Calculated properties

| crystal | functional | result |
|---|---|---|
| ScS (100) (Fm-3m)/CoSi (110) (P2_13) interface | r2SCAN+rVV10 | work of separation 1.61 J/m²; shortest distance across 2.45 Å; contact potential -2.29 eV |
| SrZn2As2 (0001) (P-3m1)/GaAs (111)B (F-43m) interface, fit 2 | r2SCAN+rVV10 | work of separation 1.44 J/m²; shortest distance across 2.44 Å; interface dipole 0.330 eV |